Calculated properties

[HSE06] a Si vacancy near the interface of SiO2 on 4H-SiC(1-100), 1.0 Å into the 4H-SiC from interface 1, at a site bonded to 3 C + 1 O (remark: one site in one model; the defect moves or rebonds away from this site): total spin magnetisation in charge state 0 = 0.00 μ_B, shortest C-C distance across the vacancy in charge state 0 = 1.48 angstrom